Relaxed structures from a DFT study of the etch step *AsH2 + *AsH → *As + AsH3(g) (AsH3 forming from AsH2 and a neighbouring AsH; once the site has reacted with 3 HF) on bare GaAs(110)

They can include metastable forms, forms that only their symmetry keeps from distorting, and reference structures, such as a clean host or a free molecule. Many lattices were held, and may come from another functional. Learned potentials proposed many of the starting structures, and made any amorphous part.

A slab (30 As, 1 F, 30 Ga and 1 H atoms), relaxed in r2SCAN+rVV10 with the first 24 atoms held:
62
Lattice="11.9803 0 0 0 11.2952 0 0 0 22.5" pbc="T T F"
As 1.997 1.584 6
As 5.99 1.583 6
As 9.984 1.584 6
As 1.997 7.231 6
As 5.99 7.231 6
As 9.984 7.231 6
Ga 0 0.397 6.671
Ga 3.993 0.396 6.671
Ga 7.987 0.396 6.671
Ga 0 6.044 6.671
Ga 3.993 6.044 6.671
Ga 7.987 6.044 6.671
Ga 1.996 2.787 8.159
Ga 5.99 2.787 8.159
Ga 9.984 2.787 8.159
As 0 4.211 8.239
As 3.993 4.21 8.239
As 7.987 4.21 8.239
Ga 1.997 8.434 8.158
Ga 5.99 8.434 8.159
Ga 9.984 8.434 8.158
As 0 9.858 8.238
As 3.993 9.858 8.238
As 7.987 9.858 8.238
Ga 3.978 0.005 10.224
As 1.989 1.439 10.241
As 5.99 1.416 10.211
As 9.991 1.436 10.24
Ga 0 5.633 10.247
Ga 8 5.647 10.24
Ga 3.995 5.65 10.244
As 1.992 7.076 10.233
As 5.998 7.084 10.238
As 9.995 7.079 10.23
Ga 8.005 11.294 10.231
Ga 11.978 11.285 10.242
Ga 6.036 2.901 12.161
As 8.012 4.291 12.247
As 3.997 9.825 12.191
As 8.002 9.814 12.201
As 11.962 9.844 12.23
Ga 2.001 2.804 12.304
Ga 9.956 2.814 12.298
As 3.993 4.236 12.266
As 11.976 4.219 12.266
Ga 1.978 8.42 12.31
Ga 9.985 8.361 12.348
Ga 5.999 8.377 12.359
Ga 3.811 0.294 13.785
Ga 8.229 0.286 13.79
Ga 0.001 0.377 13.797
Ga 4.006 6.093 13.846
Ga 11.936 6.073 13.847
As 6.021 1.322 14.102
Ga 7.951 5.793 14.211
As 1.971 1.611 14.506
As 10.038 1.636 14.515
As 1.979 7.247 14.475
As 9.946 7.229 14.507
As 5.989 7.26 14.509
H 6.047 2.277 15.269
F 7.849 4.519 15.49

A slab (30 As, 2 F, 30 Ga and 2 H atoms), relaxed in r2SCAN+rVV10 with the first 24 atoms held:
64
Lattice="11.9803 0 0 0 11.2952 0 0 0 22.5" pbc="T T F"
As 1.997 1.584 6
As 5.99 1.583 6
As 9.984 1.584 6
As 1.997 7.231 6
As 5.99 7.231 6
As 9.984 7.231 6
Ga 0 0.397 6.671
Ga 3.993 0.396 6.671
Ga 7.987 0.396 6.671
Ga 0 6.044 6.671
Ga 3.993 6.044 6.671
Ga 7.987 6.044 6.671
Ga 1.996 2.787 8.159
Ga 5.99 2.787 8.159
Ga 9.984 2.787 8.159
As 0 4.211 8.239
As 3.993 4.21 8.239
As 7.987 4.21 8.239
Ga 1.997 8.434 8.158
Ga 5.99 8.434 8.159
Ga 9.984 8.434 8.158
As 0 9.858 8.238
As 3.993 9.858 8.238
As 7.987 9.858 8.238
As 1.98 1.43 10.231
As 5.992 1.38 10.176
As 9.98 1.431 10.224
Ga 7.997 5.674 10.223
Ga 11.974 5.652 10.233
As 2.004 7.061 10.228
As 9.988 7.109 10.244
Ga 3.958 11.294 10.237
Ga 8.006 11.27 10.246
Ga 11.967 11.282 10.249
Ga 4.013 5.614 10.269
As 5.985 7.092 10.252
Ga 6.094 2.838 12.105
As 0.015 4.211 12.209
As 8.048 4.251 12.226
As 3.997 9.854 12.202
Ga 1.991 2.756 12.309
Ga 10.009 2.778 12.291
As 4.026 4.146 12.299
Ga 1.989 8.409 12.295
Ga 6.022 8.44 12.346
Ga 9.941 8.476 12.325
As 7.961 9.935 12.269
As 11.965 9.875 12.267
F 6.461 1.542 13.485
Ga 11.843 0.443 13.839
Ga 4.004 6.044 13.819
Ga 11.974 6.045 13.774
Ga 7.987 6.078 13.814
Ga 7.948 0.237 14.149
Ga 3.255 11.077 14.121
As 1.865 1.658 14.511
As 9.897 1.681 14.463
As 1.989 7.222 14.465
As 5.988 7.242 14.505
As 9.99 7.246 14.474
F 3.484 10.061 15.559
H 5.697 10.477 15.698
As 7.097 10.683 16.24
H 6.791 0.815 16.679

A slab (30 As, 2 F, 30 Ga and 2 H atoms), relaxed in r2SCAN+rVV10 with the first 24 atoms held:
64
Lattice="11.9803 0 0 0 11.2952 0 0 0 22.5" pbc="T T F"
As 1.997 1.584 6
As 5.99 1.583 6
As 9.984 1.584 6
As 1.997 7.231 6
As 5.99 7.231 6
As 9.984 7.231 6
Ga 0 0.397 6.671
Ga 3.993 0.396 6.671
Ga 7.987 0.396 6.671
Ga 0 6.044 6.671
Ga 3.993 6.044 6.671
Ga 7.987 6.044 6.671
Ga 1.996 2.787 8.159
Ga 5.99 2.787 8.159
Ga 9.984 2.787 8.159
As 0 4.211 8.239
As 3.993 4.21 8.239
As 7.987 4.21 8.239
Ga 1.997 8.434 8.158
Ga 5.99 8.434 8.159
Ga 9.984 8.434 8.158
As 0 9.858 8.238
As 3.993 9.858 8.238
As 7.987 9.858 8.238
As 1.983 1.429 10.233
As 5.993 1.38 10.174
As 9.983 1.429 10.225
Ga 11.977 5.65 10.234
Ga 8.001 5.679 10.218
As 2.003 7.066 10.233
As 9.992 7.11 10.243
Ga 3.96 11.292 10.241
Ga 8.009 11.269 10.247
Ga 11.971 11.281 10.249
Ga 4.008 5.618 10.266
As 5.984 7.092 10.25
Ga 6.094 2.86 12.087
As 0.019 4.199 12.207
As 8.056 4.255 12.216
As 4.003 9.866 12.216
Ga 1.999 2.747 12.316
Ga 10.012 2.771 12.295
As 4.024 4.152 12.296
Ga 1.998 8.414 12.302
Ga 6.019 8.442 12.339
Ga 9.948 8.481 12.322
As 7.964 9.934 12.273
As 11.972 9.879 12.271
F 6.472 1.577 13.468
Ga 11.845 0.442 13.846
Ga 3.999 6.046 13.818
Ga 11.978 6.037 13.764
Ga 7.99 6.083 13.8
Ga 7.927 0.251 14.145
Ga 3.258 11.06 14.158
As 1.871 1.653 14.521
As 9.89 1.672 14.47
As 1.984 7.218 14.468
As 5.988 7.241 14.495
As 9.996 7.243 14.465
F 3.386 9.978 15.554
As 6.649 10.886 16.091
H 7.569 9.694 16.307
H 7.525 0.489 16.958

A slab (30 As, 2 F, 30 Ga and 2 H atoms), relaxed in r2SCAN+rVV10 with the first 24 atoms held:
64
Lattice="11.9803 0 0 0 11.2952 0 0 0 22.5" pbc="T T F"
As 1.997 1.584 6
As 5.99 1.583 6
As 9.984 1.584 6
As 1.997 7.231 6
As 5.99 7.231 6
As 9.984 7.231 6
Ga 0 0.397 6.671
Ga 3.993 0.396 6.671
Ga 7.987 0.396 6.671
Ga 0 6.044 6.671
Ga 3.993 6.044 6.671
Ga 7.987 6.044 6.671
Ga 1.996 2.787 8.159
Ga 5.99 2.787 8.159
Ga 9.984 2.787 8.159
As 0 4.211 8.239
As 3.993 4.21 8.239
As 7.987 4.21 8.239
Ga 1.997 8.434 8.158
Ga 5.99 8.434 8.159
Ga 9.984 8.434 8.158
As 0 9.858 8.238
As 3.993 9.858 8.238
As 7.987 9.858 8.238
Ga 3.959 0.001 10.228
As 1.977 1.429 10.231
As 5.994 1.378 10.177
As 9.981 1.432 10.222
Ga 7.995 5.671 10.225
Ga 11.978 5.656 10.232
As 2.007 7.064 10.228
As 9.986 7.109 10.247
Ga 11.966 11.283 10.245
Ga 4.016 5.616 10.267
As 5.988 7.094 10.254
Ga 8.008 11.265 10.255
Ga 6.095 2.824 12.118
As 0.022 4.226 12.214
As 8.051 4.237 12.223
As 3.989 9.85 12.187
Ga 1.981 2.751 12.312
Ga 10.024 2.78 12.285
As 4.021 4.13 12.289
Ga 1.976 8.428 12.284
Ga 6.018 8.448 12.346
Ga 9.935 8.488 12.325
As 7.956 9.949 12.295
As 11.96 9.883 12.262
F 6.435 1.518 13.498
Ga 11.863 0.445 13.834
Ga 4.005 6.032 13.791
Ga 7.993 6.073 13.797
Ga 11.973 6.065 13.779
Ga 3.465 11.215 14.084
Ga 7.965 0.24 14.2
As 2.007 7.234 14.449
As 1.888 1.64 14.516
As 9.924 1.695 14.451
As 5.985 7.221 14.487
As 9.985 7.255 14.472
F 4.347 10.616 15.498
H 6.796 9.54 16.006
As 7.182 10.952 16.408
H 8.632 10.533 16.67

A slab (30 As, 3 F, 30 Ga and 3 H atoms), relaxed in r2SCAN+rVV10 with the first 24 atoms held:
66
Lattice="11.9803 0 0 0 11.2952 0 0 0 22.5" pbc="T T F"
As 1.997 1.584 6
As 5.99 1.583 6
As 9.984 1.584 6
As 1.997 7.231 6
As 5.99 7.231 6
As 9.984 7.231 6
Ga 0 0.397 6.671
Ga 3.993 0.396 6.671
Ga 7.987 0.396 6.671
Ga 0 6.044 6.671
Ga 3.993 6.044 6.671
Ga 7.987 6.044 6.671
Ga 1.996 2.787 8.159
Ga 5.99 2.787 8.159
Ga 9.984 2.787 8.159
As 0 4.211 8.239
As 3.993 4.21 8.239
As 7.987 4.21 8.239
Ga 1.997 8.434 8.158
Ga 5.99 8.434 8.159
Ga 9.984 8.434 8.158
As 0 9.858 8.238
As 3.993 9.858 8.238
As 7.987 9.858 8.238
As 1.982 1.432 10.231
As 5.988 1.38 10.179
As 9.987 1.414 10.199
Ga 0.001 5.655 10.236
Ga 7.988 5.68 10.221
As 2.013 7.057 10.224
As 5.975 7.087 10.246
Ga 3.956 11.29 10.239
Ga 4.008 5.601 10.272
As 9.985 7.108 10.252
Ga 0.005 11.273 10.253
Ga 7.999 11.27 10.251
Ga 6.069 2.84 12.109
Ga 10.023 2.866 12.164
As 0.052 4.225 12.232
As 8.026 4.255 12.23
As -0.001 9.895 12.247
As 3.983 9.856 12.202
Ga 1.994 2.704 12.342
As 4.007 4.145 12.31
Ga 1.965 8.415 12.276
Ga 5.993 8.431 12.334
Ga 9.976 8.483 12.335
As 7.95 9.909 12.262
F 6.431 1.519 13.505
Ga -0.001 6.081 13.792
Ga 3.991 6.057 13.821
Ga 7.998 6.096 13.805
As 9.93 1.38 14.079
Ga 0.058 0.08 14.212
Ga 7.803 0.15 14.166
Ga 3.337 11.097 14.156
As 1.924 1.651 14.545
As 5.99 7.245 14.497
As 1.997 7.261 14.469
As 9.989 7.266 14.492
H 9.935 2.307 15.273
F 3.765 10.106 15.563
F 11.873 10.261 15.598
H 5.792 10.552 16.075
As 7.259 10.764 16.4
H 7.034 0.932 16.769

A slab (30 As, 3 F, 30 Ga and 3 H atoms), relaxed in r2SCAN+rVV10 with the first 24 atoms held:
66
Lattice="11.9803 0 0 0 11.2952 0 0 0 22.5" pbc="T T F"
As 1.997 1.584 6
As 5.99 1.583 6
As 9.984 1.584 6
As 1.997 7.231 6
As 5.99 7.231 6
As 9.984 7.231 6
Ga 0 0.397 6.671
Ga 3.993 0.396 6.671
Ga 7.987 0.396 6.671
Ga 0 6.044 6.671
Ga 3.993 6.044 6.671
Ga 7.987 6.044 6.671
Ga 1.996 2.787 8.159
Ga 5.99 2.787 8.159
Ga 9.984 2.787 8.159
As 0 4.211 8.239
As 3.993 4.21 8.239
As 7.987 4.21 8.239
Ga 1.997 8.434 8.158
Ga 5.99 8.434 8.159
Ga 9.984 8.434 8.158
As 0 9.858 8.238
As 3.993 9.858 8.238
As 7.987 9.858 8.238
Ga 3.959 -0.001 10.238
As 1.983 1.432 10.23
As 5.992 1.379 10.182
As 9.99 1.413 10.197
Ga 0 5.657 10.235
Ga 7.989 5.686 10.217
As 2.015 7.053 10.218
As 5.978 7.094 10.25
Ga 0.009 11.272 10.249
Ga 4.014 5.605 10.27
As 9.985 7.114 10.252
Ga 7.998 11.266 10.255
Ga 6.076 2.847 12.103
Ga 10.039 2.871 12.158
As 0.063 4.233 12.233
As 8.036 4.257 12.223
As 0.005 9.888 12.241
As 3.982 9.851 12.192
Ga 2 2.699 12.341
As 4.009 4.144 12.304
Ga 1.971 8.408 12.27
Ga 5.99 8.437 12.342
Ga 9.971 8.491 12.337
As 7.945 9.92 12.288
F 6.44 1.541 13.519
Ga 0 6.089 13.794
Ga 3.99 6.053 13.816
Ga 7.995 6.1 13.795
As 9.949 1.388 14.066
Ga 0.066 0.077 14.201
Ga 7.805 0.183 14.192
Ga 3.368 11.095 14.15
As 1.938 1.638 14.541
As 5.986 7.239 14.496
As 2.001 7.264 14.467
As 9.985 7.27 14.489
H 9.968 2.308 15.264
F 3.883 10.146 15.555
F 11.877 10.267 15.596
H 7.219 9.575 16.246
H 5.75 11.169 16.219
As 7.24 11.075 16.499

A slab (30 As, 3 F, 30 Ga and 3 H atoms), relaxed in r2SCAN+rVV10 with the first 24 atoms held:
66
Lattice="11.9803 0 0 0 11.2952 0 0 0 22.5" pbc="T T F"
As 1.997 1.584 6
As 5.99 1.583 6
As 9.984 1.584 6
As 1.997 7.231 6
As 5.99 7.231 6
As 9.984 7.231 6
Ga 0 0.397 6.671
Ga 3.993 0.396 6.671
Ga 7.987 0.396 6.671
Ga 0 6.044 6.671
Ga 3.993 6.044 6.671
Ga 7.987 6.044 6.671
Ga 1.996 2.787 8.159
Ga 5.99 2.787 8.159
Ga 9.984 2.787 8.159
As 0 4.211 8.239
As 3.993 4.21 8.239
As 7.987 4.21 8.239
Ga 1.997 8.434 8.158
Ga 5.99 8.434 8.159
Ga 9.984 8.434 8.158
As 0 9.858 8.238
As 3.993 9.858 8.238
As 7.987 9.858 8.238
As 1.978 1.431 10.228
As 5.988 1.374 10.179
As 9.984 1.417 10.201
Ga 0.001 5.66 10.235
Ga 7.988 5.679 10.224
As 2.014 7.059 10.224
As 5.979 7.092 10.249
Ga -0.001 11.275 10.248
Ga 3.953 11.288 10.235
Ga 4.013 5.608 10.266
As 9.982 7.113 10.257
Ga 7.998 11.264 10.258
Ga 6.079 2.828 12.11
Ga 10.032 2.864 12.17
As 0.052 4.238 12.233
As 8.03 4.249 12.232
As 3.967 9.851 12.2
As 11.972 9.895 12.24
Ga 1.984 2.706 12.335
As 4.007 4.126 12.287
Ga 1.954 8.424 12.274
Ga 5.986 8.441 12.337
Ga 9.963 8.493 12.342
As 7.938 9.922 12.288
F 6.415 1.497 13.512
Ga 3.989 6.03 13.789
Ga 7.994 6.094 13.803
Ga 11.974 6.089 13.799
As 9.945 1.381 14.08
Ga 3.552 11.286 14.086
Ga 0.08 0.078 14.195
Ga 7.802 0.152 14.216
As 1.933 1.654 14.539
As 5.972 7.223 14.481
As 2.01 7.252 14.454
As 9.981 7.268 14.497
H 9.971 2.314 15.269
F 4.674 10.828 15.382
F 11.929 10.265 15.593
H 6.87 9.562 16.193
As 7.356 10.961 16.521
H 8.814 10.494 16.586

A slab (30 As, 3 F, 30 Ga and 3 H atoms), relaxed in r2SCAN+rVV10 with the first 24 atoms held:
66
Lattice="11.9803 0 0 0 11.2952 0 0 0 22.5" pbc="T T F"
As 1.997 1.584 6
As 5.99 1.583 6
As 9.984 1.584 6
As 1.997 7.231 6
As 5.99 7.231 6
As 9.984 7.231 6
Ga 0 0.397 6.671
Ga 3.993 0.396 6.671
Ga 7.987 0.396 6.671
Ga 0 6.044 6.671
Ga 3.993 6.044 6.671
Ga 7.987 6.044 6.671
Ga 1.996 2.787 8.159
Ga 5.99 2.787 8.159
Ga 9.984 2.787 8.159
As 0 4.211 8.239
As 3.993 4.21 8.239
As 7.987 4.21 8.239
Ga 1.997 8.434 8.158
Ga 5.99 8.434 8.159
Ga 9.984 8.434 8.158
As 0 9.858 8.238
As 3.993 9.858 8.238
As 7.987 9.858 8.238
As 1.995 1.423 10.225
As 5.995 1.374 10.16
As 9.996 1.412 10.221
Ga 11.978 5.634 10.249
Ga 3.967 5.698 10.195
As 1.978 7.109 10.237
As 5.995 7.081 10.232
Ga 3.969 11.276 10.24
Ga 7.993 5.635 10.257
As 9.99 7.08 10.252
Ga 0.015 11.266 10.261
Ga 8.018 11.27 10.269
Ga 5.885 2.942 11.99
As 0.002 4.169 12.24
As 3.901 4.276 12.18
As 4.025 9.888 12.243
Ga 1.99 2.722 12.316
Ga 9.962 2.782 12.25
As 7.957 4.186 12.296
Ga 6.008 8.433 12.301
Ga 10.025 8.431 12.338
Ga 1.996 8.467 12.321
As 8.007 9.85 12.262
As 0.021 9.906 12.273
F 5.442 1.671 13.374
Ga 0.016 6.032 13.78
Ga 3.987 6.086 13.778
Ga 8.012 6.087 13.823
Ga 4.022 0.311 13.978
Ga 0.281 0.07 14.246
As 10.037 1.285 14.21
Ga 8.205 10.942 14.437
As 2.11 1.675 14.511
As 1.997 7.245 14.472
As 5.991 7.246 14.471
As 10.029 7.222 14.503
H 9.977 2.226 15.392
As 5.965 11.273 15.501
F 8.765 9.754 15.648
F 0.279 10.247 15.636
H 5.989 1.224 16.347
H 5.884 10.245 16.593

A slab (30 As, 3 F, 30 Ga and 3 H atoms), relaxed in r2SCAN+rVV10 with the first 24 atoms held:
66
Lattice="11.9803 0 0 0 11.2952 0 0 0 22.5" pbc="T T F"
As 1.997 1.584 6
As 5.99 1.583 6
As 9.984 1.584 6
As 1.997 7.231 6
As 5.99 7.231 6
As 9.984 7.231 6
Ga 0 0.397 6.671
Ga 3.993 0.396 6.671
Ga 7.987 0.396 6.671
Ga 0 6.044 6.671
Ga 3.993 6.044 6.671
Ga 7.987 6.044 6.671
Ga 1.996 2.787 8.159
Ga 5.99 2.787 8.159
Ga 9.984 2.787 8.159
As 0 4.211 8.239
As 3.993 4.21 8.239
As 7.987 4.21 8.239
Ga 1.997 8.434 8.158
Ga 5.99 8.434 8.159
Ga 9.984 8.434 8.158
As 0 9.858 8.238
As 3.993 9.858 8.238
As 7.987 9.858 8.238
As 5.991 1.374 10.157
As 9.998 1.428 10.236
Ga 3.973 5.644 10.239
Ga 8.004 5.677 10.218
As 1.979 7.064 10.221
As 5.98 7.072 10.221
As 10.001 7.091 10.241
Ga 8.012 11.29 10.232
As 1.997 1.446 10.264
Ga 11.977 5.617 10.257
Ga 0.02 11.285 10.255
Ga 3.963 11.277 10.25
Ga 5.979 2.812 12.102
As 3.967 4.224 12.241
As 7.98 4.262 12.211
As 3.957 9.81 12.212
As 7.976 9.841 12.203
As 0.01 9.882 12.243
Ga 9.97 2.84 12.255
As 0.025 4.195 12.286
Ga 1.954 8.398 12.289
Ga 5.975 8.416 12.287
Ga 10.013 8.442 12.323
Ga 2.01 2.707 12.414
F 4.757 1.539 13.099
F 7.145 1.764 13.388
Ga 3.971 6.073 13.779
Ga 7.998 6.09 13.777
Ga 11.973 6.066 13.833
Ga 7.922 0.135 14.017
Ga 3.803 0.151 13.995
As 10.063 1.276 14.205
Ga 0.201 11.258 14.262
As 5.983 7.241 14.459
As 1.992 7.26 14.49
As 9.976 7.265 14.501
As 1.971 1.57 14.615
H 9.963 2.18 15.413
As 5.91 11.152 15.445
F 0.033 10.117 15.632
H 5.998 9.982 16.379
H 5.972 0.975 16.455

A slab (30 As, 3 F, 30 Ga and 3 H atoms), relaxed in r2SCAN+rVV10 with the first 24 atoms held:
66
Lattice="11.9803 0 0 0 11.2952 0 0 0 25" pbc="T T F"
As 1.997 1.584 6
As 5.99 1.583 6.001
As 9.984 1.584 6
As 1.997 7.231 6
As 5.99 7.231 6
As 9.984 7.231 6
Ga 0 0.397 6.671
Ga 3.993 0.396 6.671
Ga 7.987 0.396 6.671
Ga 0 6.044 6.671
Ga 3.993 6.044 6.671
Ga 7.987 6.044 6.671
Ga 1.996 2.787 8.159
Ga 5.99 2.787 8.159
Ga 9.984 2.787 8.159
As 0 4.211 8.239
As 3.993 4.21 8.239
As 7.987 4.21 8.239
Ga 1.997 8.434 8.158
Ga 5.99 8.434 8.159
Ga 9.984 8.434 8.158
As 0 9.858 8.238
As 3.993 9.858 8.238
As 7.987 9.858 8.238
As 1.978 1.431 10.229
As 5.99 1.379 10.183
As 9.987 1.418 10.203
Ga 0 5.663 10.234
Ga 7.989 5.68 10.224
As 2.016 7.059 10.224
Ga 3.955 11.291 10.234
Ga 4.015 5.607 10.27
As 5.98 7.093 10.251
As 9.982 7.115 10.259
Ga 0 11.273 10.253
Ga 7.999 11.267 10.259
Ga 6.083 2.833 12.118
Ga 10.035 2.869 12.173
As 0.055 4.245 12.235
As 8.034 4.255 12.238
As 3.968 9.852 12.199
As 11.973 9.894 12.248
Ga 1.985 2.71 12.334
As 4.01 4.13 12.293
Ga 1.955 8.421 12.276
Ga 5.987 8.442 12.341
Ga 9.962 8.492 12.35
As 7.94 9.925 12.292
F 6.42 1.501 13.516
Ga 3.992 6.032 13.799
Ga 7.994 6.095 13.816
Ga 11.976 6.09 13.811
As 9.951 1.383 14.08
Ga 3.558 11.292 14.082
Ga 0.086 0.081 14.201
Ga 7.807 0.156 14.22
As 1.938 1.658 14.538
As 5.974 7.23 14.491
As 2.013 7.256 14.461
As 9.982 7.27 14.507
H 9.975 2.317 15.269
F 4.689 10.843 15.373
F 11.932 10.276 15.605
H 6.88 9.574 16.206
As 7.366 10.974 16.527
H 8.823 10.509 16.595

A slab (30 As, 3 F, 30 Ga and 3 H atoms), relaxed in r2SCAN+rVV10 with the first 24 atoms held:
66
Lattice="11.9803 0 0 0 11.2952 0 0 0 25" pbc="T T F"
As 1.997 1.584 6
As 5.99 1.583 6.001
As 9.984 1.584 6
As 1.997 7.231 6
As 5.99 7.231 6
As 9.984 7.231 6
Ga 0 0.397 6.671
Ga 3.993 0.396 6.671
Ga 7.987 0.396 6.671
Ga 0 6.044 6.671
Ga 3.993 6.044 6.671
Ga 7.987 6.044 6.671
Ga 1.996 2.787 8.159
Ga 5.99 2.787 8.159
Ga 9.984 2.787 8.159
As 0 4.211 8.239
As 3.993 4.21 8.239
As 7.987 4.21 8.239
Ga 1.997 8.434 8.158
Ga 5.99 8.434 8.159
Ga 9.984 8.434 8.158
As 0 9.858 8.238
As 3.993 9.858 8.238
As 7.987 9.858 8.238
As 1.979 1.432 10.23
As 5.989 1.38 10.184
As 9.988 1.42 10.203
Ga 0.002 5.665 10.232
Ga 7.991 5.683 10.222
As 2.017 7.06 10.223
As 5.978 7.093 10.25
Ga 3.955 11.29 10.239
Ga 4.014 5.604 10.271
As 9.983 7.118 10.26
Ga 0.001 11.274 10.254
Ga 8 11.27 10.259
Ga 6.08 2.835 12.119
Ga 10.034 2.871 12.172
As 0.055 4.245 12.233
As 8.033 4.257 12.234
As 3.967 9.855 12.205
Ga 1.986 2.71 12.337
As 4.009 4.134 12.298
Ga 1.955 8.423 12.277
Ga 5.988 8.448 12.335
As 7.942 9.93 12.295
As 11.975 9.898 12.252
Ga 9.964 8.496 12.351
F 6.419 1.505 13.519
Ga 3.997 6.041 13.8
Ga -0.001 6.09 13.808
Ga 7.996 6.098 13.811
As 9.949 1.391 14.084
Ga 3.544 11.277 14.103
Ga 0.083 0.086 14.209
Ga 7.809 0.162 14.226
As 1.937 1.661 14.544
As 5.98 7.238 14.489
As 2.013 7.256 14.463
As 9.985 7.269 14.505
H 9.966 2.329 15.27
F 4.648 10.792 15.403
F 11.931 10.275 15.609
H 6.924 9.59 16.235
As 7.328 11.021 16.534
H 8.804 10.633 16.666

A slab (30 As, 3 F, 30 Ga and 3 H atoms), relaxed in r2SCAN+rVV10 with the first 24 atoms held:
66
Lattice="11.9803 0 0 0 11.2952 0 0 0 25" pbc="T T F"
As 1.997 1.584 6
As 5.99 1.583 6.001
As 9.984 1.584 6
As 1.997 7.231 6
As 5.99 7.231 6
As 9.984 7.231 6
Ga 0 0.397 6.671
Ga 3.993 0.396 6.671
Ga 7.987 0.396 6.671
Ga 0 6.044 6.671
Ga 3.993 6.044 6.671
Ga 7.987 6.044 6.671
Ga 1.996 2.787 8.159
Ga 5.99 2.787 8.159
Ga 9.984 2.787 8.159
As 0 4.211 8.239
As 3.993 4.21 8.239
As 7.987 4.21 8.239
Ga 1.997 8.434 8.158
Ga 5.99 8.434 8.159
Ga 9.984 8.434 8.158
As 0 9.858 8.238
As 3.993 9.858 8.238
As 7.987 9.858 8.238
As 1.974 1.436 10.238
As 5.988 1.378 10.185
As 9.994 1.44 10.227
Ga 0.005 5.653 10.237
Ga 7.996 5.683 10.218
As 2.007 7.071 10.238
As 9.992 7.107 10.247
Ga 3.947 11.293 10.24
Ga 8.017 11.288 10.227
Ga 4.004 5.61 10.274
As 5.98 7.093 10.252
Ga 11.973 11.274 10.257
Ga 6.096 2.865 12.094
As 0.035 4.231 12.233
As 8.062 4.251 12.211
As 3.959 9.86 12.221
As 7.964 9.893 12.226
Ga 10.038 2.792 12.294
As 4.001 4.124 12.298
Ga 1.932 8.447 12.295
Ga 5.974 8.449 12.339
Ga 10.006 8.487 12.324
As 11.963 9.943 12.284
Ga 1.967 2.705 12.361
F 6.524 1.505 13.492
Ga 3.973 6.031 13.793
Ga 8.005 6.071 13.799
Ga 11.976 6.071 13.809
Ga 8.107 0.354 13.889
Ga 3.535 0.024 14.091
Ga 11.857 0.193 14.227
As 9.951 1.744 14.464
As 5.977 7.204 14.47
As 2.002 7.253 14.469
As 9.978 7.268 14.486
As 1.88 1.639 14.558
F 4.818 11.035 15.318
F 11.748 10.312 15.588
As 7.441 10.635 16.121
H 6.627 9.385 16.249
H 8.71 10.241 16.829
H 6.826 0.235 17.15

A slab (30 As, 3 F, 30 Ga and 3 H atoms), relaxed in r2SCAN+rVV10 with the first 24 atoms held:
66
Lattice="11.9803 0 0 0 11.2952 0 0 0 25" pbc="T T F"
As 1.997 1.584 6
As 5.99 1.583 6.001
As 9.984 1.584 6
As 1.997 7.231 6
As 5.99 7.231 6
As 9.984 7.231 6
Ga 0 0.397 6.671
Ga 3.993 0.396 6.671
Ga 7.987 0.396 6.671
Ga 0 6.044 6.671
Ga 3.993 6.044 6.671
Ga 7.987 6.044 6.671
Ga 1.996 2.787 8.159
Ga 5.99 2.787 8.159
Ga 9.984 2.787 8.159
As 0 4.211 8.239
As 3.993 4.21 8.239
As 7.987 4.21 8.239
Ga 1.997 8.434 8.158
Ga 5.99 8.434 8.159
Ga 9.984 8.434 8.158
As 0 9.858 8.238
As 3.993 9.858 8.238
As 7.987 9.858 8.238
Ga 8.009 -0.001 10.23
As 5.991 1.383 10.164
As 9.996 1.431 10.237
Ga 3.972 5.644 10.243
Ga 8.002 5.681 10.215
As 1.977 7.064 10.221
As 5.978 7.075 10.222
As 9.999 7.097 10.244
As 1.995 1.446 10.266
Ga 11.976 5.619 10.259
Ga 0.017 11.285 10.259
Ga 3.963 11.28 10.251
Ga 5.981 2.818 12.116
As 7.979 4.268 12.208
As 3.951 9.809 12.213
As 7.967 9.856 12.208
Ga 9.966 2.845 12.255
As 0.025 4.194 12.285
As 3.968 4.23 12.253
Ga 1.946 8.401 12.29
Ga 5.97 8.421 12.289
Ga 10.006 8.453 12.326
As 0.006 9.891 12.256
Ga 2.012 2.708 12.414
F 4.748 1.524 13.074
F 7.121 1.799 13.445
Ga 3.965 6.076 13.798
Ga 7.993 6.096 13.777
Ga 11.966 6.071 13.82
Ga 3.801 0.152 13.994
Ga 7.911 0.152 14.026
As 10.056 1.288 14.206
Ga 0.199 11.274 14.277
As 5.981 7.246 14.464
As 1.981 7.262 14.494
As 9.973 7.268 14.501
As 1.975 1.579 14.62
H 9.948 2.2 15.407
As 5.902 11.161 15.454
F 0.012 10.14 15.651
H 5.983 9.99 16.387
H 5.959 0.984 16.462

A slab (29 As, 3 F and 30 Ga atoms), relaxed in r2SCAN+rVV10 with the first 24 atoms held:
62
Lattice="11.9803 0 0 0 11.2952 0 0 0 25" pbc="T T F"
As 1.997 1.584 6
As 5.99 1.583 6.001
As 9.984 1.584 6
As 1.997 7.231 6
As 5.99 7.231 6
As 9.984 7.231 6
Ga 0 0.397 6.671
Ga 3.993 0.396 6.671
Ga 7.987 0.396 6.671
Ga 0 6.044 6.671
Ga 3.993 6.044 6.671
Ga 7.987 6.044 6.671
Ga 1.996 2.787 8.159
Ga 5.99 2.787 8.159
Ga 9.984 2.787 8.159
As 0 4.211 8.239
As 3.993 4.21 8.239
As 7.987 4.21 8.239
Ga 1.997 8.434 8.158
Ga 5.99 8.434 8.159
Ga 9.984 8.434 8.158
As 0 9.858 8.238
As 3.993 9.858 8.238
As 7.987 9.858 8.238
As 1.971 1.435 10.234
As 5.981 1.378 10.176
As 9.99 1.439 10.238
Ga 0.004 5.639 10.248
Ga 8.005 5.693 10.213
As 2 7.07 10.241
As 10.001 7.11 10.247
Ga 3.939 11.287 10.238
Ga 8.009 11.287 10.225
Ga 4.001 5.622 10.27
As 5.984 7.095 10.253
Ga 11.971 11.271 10.257
Ga 6.105 2.92 12.038
As 8.078 4.276 12.215
As 3.94 9.858 12.216
As 7.945 9.851 12.221
Ga 10.037 2.79 12.317
As 4.006 4.142 12.291
As 0.047 4.211 12.252
Ga 1.925 8.438 12.306
Ga 10.015 8.471 12.338
As 11.963 9.938 12.277
Ga 1.994 2.695 12.36
Ga 5.924 8.431 12.356
F 6.625 1.552 13.404
Ga 8.208 0.443 13.668
Ga 3.987 6.034 13.811
Ga 7.993 6.091 13.813
Ga 11.972 6.063 13.819
Ga 3.648 0.061 14.087
Ga 11.936 0.166 14.232
As 9.989 1.708 14.525
As 2.001 7.244 14.474
As 5.975 7.233 14.503
As 9.985 7.267 14.5
As 1.939 1.635 14.557
F 5.072 11.159 15.134
F 11.911 10.266 15.569
